Computed values

At the a mean-field microkinetic model on rev-vdW-DF2 (worse than guessing on published processes) level, thermal TiAl ALD with the precursor TiBr₄ followed by the co-reactant AlH(CH₃)₂ on aluminum-terminated γ-phase TiAl(110) (doses: 10 Pa for 2 s then 100 Pa for 10 s, with 5 s purges) (remark: this model missed its lab check; some by-products' volatility is assumed; saturation is unsure, as dense layers rebuild the surface; no growth of TiAl, with solid TiC favoured; that may be false, as this functional puts deposition too far uphill; not yet steady) shows a net growth per cycle (GPC) of Al at 100 °C of 0.013 atoms/nm² and a net growth per cycle (GPC) of Ti at 100 °C of 0.026 atoms/nm². According to a mean-field microkinetic model on RPBE//rev-vdW-DF2 (worse than guessing on published processes), thermal ALD of Al3Ta on Al-terminated Al3Ta(110) from TaF5, then Al(CH3)3 (doses: 10 Pa for 2 s then 100 Pa for 10 s, with 5 s purges) (remark: this model missed its lab check; saturation is unsure, as dense layers rebuild the surface; no growth of Al3Ta, with solid TaC favoured; that may be false, as this functional puts deposition too far uphill) has a net growth per cycle (GPC) of Al at 200 °C of 0.00 atoms/nm² and a net growth per cycle (GPC) of Ta at 200 °C of 0.083 atoms/nm². According to a mean-field microkinetic model on r²SCAN+rVV10//rev-vdW-DF2 (worse than guessing on published processes), thermal ALD of RhAl on Al/Rh-terminated RhAl(110) from Rh(C2H4)2Cp, then AlI3, then H2 (doses: 10 Pa for 2 s then 100 Pa for 10 s then 100 Pa for 10 s, with 5 s purges) (remark: this model missed its lab check; the model has no sink for the precursor's carbon, so any that stays limits growth; self-limited growth) has a net growth per cycle (GPC) of Al at 200 °C of 2.3 atoms/nm², a net growth per cycle (GPC) of Rh at 200 °C of 2.9 atoms/nm², a net growth per cycle (GPC) of Al at 300 °C of 2.4 atoms/nm², a net growth per cycle (GPC) of Rh at 300 °C of 2.4 atoms/nm², a net growth per cycle (GPC) of Al at 400 °C of 1.7 atoms/nm² and a net growth per cycle (GPC) of Rh at 400 °C of 1.7 atoms/nm². At the a mean-field microkinetic model on optB88-vdW//rev-vdW-DF2 (worse than guessing on published processes) level, thermal ALD of CuAl2 on Al-terminated θ-CuAl2(001) from Cu(acac)2, then Al(N(CH3)2)3, then H2 (doses: 10 Pa for 2 s then 100 Pa for 10 s then 100 Pa for 10 s, with 5 s purges, acac: acetylacetonate) (remark: this model missed its lab check; the precursor already loosens a ligand as it lands; the model has no sink for the precursor's carbon, so any that stays limits growth; saturation is unsure, as dense layers rebuild the surface; no growth of CuAl2, with solid Al2O3 favoured; that may be false, as this functional puts deposition too far uphill) shows a net growth per cycle (GPC) of Al at 100 °C of 0.00 atoms/nm², a net growth per cycle (GPC) of Cu at 100 °C of 0.00 atoms/nm², a net growth per cycle (GPC) of Al at 200 °C of 0.00 atoms/nm², a net growth per cycle (GPC) of Cu at 200 °C of 0.00 atoms/nm², a net growth per cycle (GPC) of Al at 400 °C of 0.00 atoms/nm² and a net growth per cycle (GPC) of Cu at 400 °C of 0.00 atoms/nm². At the a mean-field microkinetic model on RPBE//rev-vdW-DF2 (worse than guessing on published processes) level, thermal ALD of RuAl on Al-terminated RuAl(100) using RuO₄ and then Al(CH₃)₃ (doses: 10 Pa for 2 s then 100 Pa for 10 s, with 5 s purges) (remark: this model missed its lab check; saturation is unsure, as dense layers rebuild the surface; no growth of RuAl, with solid Al2O3 favoured; that may be false, as this functional puts deposition too far uphill; not yet steady) shows a net growth per cycle (GPC) of Al at 300 °C of -0.022 atoms/nm² and a net growth per cycle (GPC) of Ru at 300 °C of 0.00 atoms/nm². According to a mean-field microkinetic model on r²SCAN+rVV10//rev-vdW-DF2 (worse than guessing on published processes), thermal ALD of Al3Ti on Al-terminated Al3Ti(110) from Ti(N(CH3)2)3Cp, then AlCl3, then H2 (doses: 10 Pa for 2 s then 100 Pa for 10 s then 100 Pa for 10 s, with 5 s purges) (remark: this model missed its lab check; the model has no sink for the precursor's carbon, so any that stays limits growth; saturation is unsure, as dense layers rebuild the surface; no growth of Al3Ti, with solid TiC favoured; that may be false, as this functional puts deposition too far uphill; not yet steady) has a net growth per cycle (GPC) of Al at 200 °C of 0.00 atoms/nm², a net growth per cycle (GPC) of Ti at 200 °C of 0.00 atoms/nm², a net growth per cycle (GPC) of Al at 300 °C of -0.0055 atoms/nm² and a net growth per cycle (GPC) of Ti at 300 °C of 0.00 atoms/nm². According to a mean-field microkinetic model on rev-vdW-DF2 (worse than guessing on published processes), thermal ALD of CoAl on Al/Co-terminated CoAl(110) from Co(CH2CHCH2)(CO)3, then AlCl3, then H2 (doses: 10 Pa for 2 s then 100 Pa for 10 s then 100 Pa for 10 s, with 5 s purges) (remark: this model missed its lab check; growth from the precursor alone may be false; the model has no sink for the precursor's carbon, so any that stays limits growth; unlimited, CVD-like growth from an endless supply of gas, off the film's composition, with solid C favoured) has a net growth per cycle (GPC) of Al at 200 °C of 0.018 atoms/nm², a net growth per cycle (GPC) of Co at 200 °C of 2.2 atoms/nm², a net growth per cycle (GPC) of Al at 300 °C of 0.032 atoms/nm², a net growth per cycle (GPC) of Co at 300 °C of 3.3 atoms/nm², a net growth per cycle (GPC) of Al at 400 °C of 0.33 atoms/nm² and a net growth per cycle (GPC) of Co at 400 °C of 4.8 atoms/nm². At the a mean-field microkinetic model on r²SCAN+rVV10//rev-vdW-DF2 (worse than guessing on published processes) level, thermal ALD of Al3Sc on Al/Sc-terminated Al3Sc(111) from Sc(N(CH3)2)3, then Al(CH3)3, then H2 (doses: 10 Pa for 2 s then 100 Pa for 10 s then 100 Pa for 10 s, with 5 s purges) (remark: this model missed its lab check; growth from the precursor alone may be false; the model has no sink for the precursor's carbon, so any that stays limits growth; saturation is unsure, as dense layers rebuild the surface; no growth of Al3Sc, with solid C favoured; that may be false, as this functional puts deposition too far uphill; the co-reactant alone keeps depositing its own metal; not yet steady) shows a net growth per cycle (GPC) of Al at 300 °C of 0.64 atoms/nm² and a net growth per cycle (GPC) of Sc at 300 °C of 0.00 atoms/nm². According to a mean-field microkinetic model on optB88-vdW//rev-vdW-DF2 (worse than guessing on published processes), three-step thermal ALD of IrAl with Ir(CH₂CHCH₂)(CO)₃, AlCl₃ and H₂ pulses, in that order, on IrAl(110) with mixed Al–Ir termination (doses: 10 Pa for 2 s then 100 Pa for 10 s then 100 Pa for 10 s, with 5 s purges) (remark: this model missed its lab check; growth from the precursor alone may be false; the model has no sink for the precursor's carbon, so any that stays limits growth; self-limited growth, off the film's composition, with solid Al2O3 favoured; not yet steady) has a net growth per cycle (GPC) of Al at 100 °C of -0.018 atoms/nm² and a net growth per cycle (GPC) of Ir at 100 °C of 0.18 atoms/nm². According to a mean-field microkinetic model on r²SCAN+rVV10//rev-vdW-DF2 (worse than guessing on published processes), thermal ALD of NiAl on Al/Ni-terminated NiAl(110) from Ni(Me-amd)2, then AlH3(N(CH3)3) (doses: 10 Pa for 2 s then 100 Pa for 10 s, with 5 s purges, Me-amd: N,N'-dimethylacetamidinate) (remark: this model missed its lab check; growth from the precursor alone may be false; the precursor already loosens a ligand as it lands; the model has no sink for the precursor's carbon, so any that stays limits growth; the cycles deposit an excess of the co-reactant's metal, off the film's composition, with solid AlN favoured; the co-reactant alone keeps depositing its own metal) has a net growth per cycle (GPC) of Al at 200 °C of 500 atoms/nm² and a net growth per cycle (GPC) of Ni at 200 °C of 2.7 atoms/nm².